Simulation summary

WC run on MgPb2Se3 (space group P-3m1), substitutional Cl impurity at the Se site (Cl_Se) (site 3 of 4), substitution level 1/18 (remark: doubtful: it includes the strain energy of another functional's geometry) finished: substitution energy = -0.27 eV
DFT (LDA) run on Rb2CuCl2Br2 (space group Cmce), (001) surface, thickness t = 3.6 Å (remark: doubtful: it includes the strain energy of another functional's geometry) finished: surface energy γ = 0.21 J/m²
DFT (r2SCAN) run on InAl2P2Sb (space group I-4m2), (100) surface, thickness t = 6.2 Å finished: surface energy γ = 0.80 J/m²
DFT (PBEsol) run on Al2BPAs2 (space group P3m1), (11-20) surface, thickness t = 3.7 Å finished: valence band maximum below the vacuum level = 4.99 eV
hybrid DFT (HSE06) run on La2NiGa6 (space group Fm-3m), (111) surface, thickness t = 15.3 Å finished: N(E) within ~0.2 eV of EF = 0.284 states/eV per atom
hybrid DFT (HSE06) run on ordered CdSn0.5Si0.5As2 (space group I-4), (100) surface, thickness t = 12.0 Å finished: surface energy γ = 0.69 J/m²
DFT (r2SCAN) run on ordered Mg0.4Cd0.6S0.2Se0.8 (space group R3m), (11-20) surface, thickness t = 6.3 Å finished: CBM depth below vacuum = 3.65 eV
DFT (PBEsol) run on Ni5GaBi (space group P4/mmm), neutral Bi antisite on the Ni site (Bi_Ni) (12-fold site), vs. pure elements, 28 atoms/cell finished: ΔEf = 3.33 eV
SevenNet-l3i5 (machine-learned potential) run on Nb5Mo4Ru (space group P4/mmm), (110) surface, 6.8 Å film finished: surface energy γ = 2.12 J/m²
DFT (PBEsol) run on Ce2Cu2In (space group P4/mbm) (remark: doubtful: the average over energy may be far from the value at the Fermi level itself, and can even change the other way) finished: N(E) within ~0.4 eV of EF = 3.837 states/eV per atom
r²SCAN+D3(BJ) run on Sc2InGaN4 (space group Pmmm), neutral Li interstitial, 32-atom cell, from the pure elements finished: ΔEf = 1.90 eV
DFT (r2SCAN) run on TiMo2Al (space group F-43m), (110) surface, thickness t = 6.6 Å finished: mean nearest-neighbour (NN) spacing = 2.655 Å, slab thickness between the outermost nuclei = 4.627 Å, shortest interatomic distance = 2.545 Å
DFT (PBEsol) run on Ti3Si5C8 (space group P3m1), substitutional P impurity at the Si site (P_Si) (site 1 of 5), x_P = 20% finished: calculated energy gap between occupied and unoccupied states = 0.000 eV
DFT (PBEsol) run on Cd4HgS4Se (space group Cm), (010) surface, 6.2 Å film finished: CBM depth below vacuum = 4.24 eV
DFT (PBEsol) run on Pu4S3OF4 (space group I-42m) finished: magnetic moment = 1.67 μB per atom
PET-OMAD-S (machine-learned potential) run on Cu3Si (space group Pm-3m) finished: average volume per atom = 11.5 Å^3/atom